compound, system, functional, remark, result
low-k organosilicate glass (SiCOH) with a 2:3 CH3:Si ratio (Si₂₇C₁₈O₄₅H₅₄ supercell), "reaction Si-CH3 + H2O → Si-OH + CH4 of one molecule with one Si-CH3 bond, before the molecule arrives at one representative 1.83 Å Si–C bond, attacked Si coordinated by 3 O and 1 C, leaving C by 3 H and 1 Si at 108°, 111° and 113° to that bond", r2SCAN+rVV10, the glass is a bond-switching model, Bader effective charge of the Si being attacked 3.15 e; atoms-in-molecules (AIM) net charge of the leaving carbon -0.78 e
hydrogenated amorphous silicon carbonitride (SiCN:H) with 39% H (modelled as Si36N22C28H54), "reaction Si-H + H2O → Si-OH + H2 of one molecule with one Si-H bond, at one 1.49 Å bond picked as typical, with the attacked Si bonded to 1 H and 3 C, and the leaving H to 1 Si, in the product", r2SCAN+rVV10, the glass is a bond-switching model, Bader effective charge of the Si being attacked 2.91 e; net atomic charge of the molecule's O from Bader analysis -1.45 e